Calculated properties

According to HSE06, an Ir substitutional on Al in Al7BN8 (Cm, no. 8) (chemically ordered alloy, 4b site, 4 N neighbors, mean bond length 1.90 Å) has a shortest Ir–N bond length, q = +3 of 1.80 angstrom, an Ir displacement from the ideal lattice site, charge state +3 of 0.22 angstrom, a shortest Ir–N bond length, q = +2 of 1.83 angstrom, an Ir displacement from the ideal lattice site, charge state +2 of 0.27 angstrom, a shortest Ir–N bond length, q = +1 of 1.95 angstrom and an Ir displacement from the ideal lattice site, charge state +1 of 0.25 angstrom.